DFT results

crystal; case; theory; remark; result
Al(CH₃)₃Br(ads) → Al(CH₃)₂Br(ads) + CH₃(ads) on Al₃Ti(110) with Al termination; -; rev-vdW-DF2; "this method puts whole depositions too far uphill; an adsorbate has partly split"; reaction energy (each species adsorbed separately) -0.34 eV
gaseous Fe(chd)(CO); name: carbonyl(1,3-cyclohexadiene)iron; ωB97M-V//ωB97X-D3(BJ); "not checked against measurements; spin-contaminated"; adiabatic electron affinity 0.73 eV
initially bare Cu(111), after adsorbing 18.2 S per nm²; 0.66 nm² cell; r²SCAN+rVV10; a rebuilt layer, which a real surface needn't reach; "mean Bader charge (added S bonded to 5 Cu, with at least one of those over 0.6 Å above it) -0.75 e; mean S-Cu bond length (added S bonded to 5 Cu, with at least one of those over 0.6 Å above it) 2.319 Å"
gas-phase ion-pair formation e⁻ + Zr(NMe2)2(OH)2 → Zr(NMe2)(OH)2⁺ + NMe2⁻ + e⁻; -; B2GP-PLYP-D3(BJ)//ωB97X-D3(BJ); not checked against measurements; thermochemical threshold energy at 0 K 9.12 eV
amorphous In-Ga-Zn oxide (In:Ga:Zn = 1:1:4); "Zn atom (bonded to 4 O; 3.63 Å from the defect) at interstitial H (charge -1; as a hydroxyl; nearest metals Zn at 2.5 Å, Zn at 2.5 Å, Zn at 2.5 Å, Zn at 2.6 Å and Zn at 3.1 Å)"; HSE06 on r²SCAN geometries; "such values missed their lab check; a learned potential made the glass; metals trap two of the electrons, and in HSE06 such forms are almost never as stable as charge +1"; quadrupole coupling C_Q of ⁶⁷Zn -16.8 MHz
clean (111) surface of rhodium; "O atom (in C10H10Co2O4; bonded to C, and to Rh of the surface) of reacted dicobalt hexacarbonyl tert-butylacetylene (split into C10H10Co2O4 (on Rh) and 2 × CO (on Rh)), coverage 1.01 × 10¹⁴ cm⁻²"; RPBE ΔSCF on r²SCAN+rVV10 geometries; "its lab check passed, but had no case like this; other products may be lower"; core-level O 1s binding energy (from the Fermi level, calibrated to one measured line) 530.85 eV
gaseous BBr; name: boron monobromide; binary-encounter-Bethe (BEB) theory on Hartree-Fock orbitals with an ωB97M-V threshold; not checked against measurements; "electron-impact ionization rate coefficient (Maxwellian electrons, kT = 2 eV) 2e-16 m³/s; electron-impact ionization rate coefficient (Maxwellian electrons, kT = 3 eV) 1.6e-15 m³/s; electron-impact ionization rate coefficient (Maxwellian electrons, kT = 5 eV) 9.8e-15 m³/s; electron-impact ionization rate coefficient (Maxwellian electrons, kT = 10 eV) 4.7e-14 m³/s"
low-density amorphous structure of InGaZnO₄ at 4.75 grams per cubic centimetre; "Ga atom (bonded to 4 O; 3.94 Å from the defect) at an O vacancy holding two H (charge +2; as one H on metal and a hydroxyl; the missing O was bonded to 2 In, 1 Ga and 1 Zn; nearest metals Zn at 2.0 Å, Ga at 2.1 Å, In at 2.6 Å, In at 2.7 Å and Ga at 3.3 Å)"; r²SCAN; "not checked against measurements; a learned potential made the glass; without the cell's charged background, about 0.2 eV higher per unit of positive charge; with the core hole its sign may differ"; "initial-state Ga 1s binding-energy shift (relative to its element's mean in the defect-free film) -0.18 eV; initial-state Ga 1s binding-energy shift (relative to the same atom without the defect) -0.08 eV"